When NiF2 (P42/mnm) is measured, the ordered moment is 2 μB (tetragonal, for Ni, 23 K). At the GGA-PBEsol level, rutile-type nickel difluoride (remark: not the ground state) shows a hole effective mass mh* harmonically averaged over directions of 3.994 m_e and a largest on-site spin moment of 1.717 μ_B.
At the r²SCAN level, In5AgLa [P4/mmm] (ε_biax = -2.25% in the (001) plane, all other strains zero) shows an elastic strain energy of 9.885 meV per atom and a mean in-plane stress (negative in compression) of -2.946 GPa.